Calculations on Np1 O6 Pu1 Sr2 [P2$_{1}$/c] with r2SCAN meta-GGA yield a magnetization M of 0.70 μB per atom.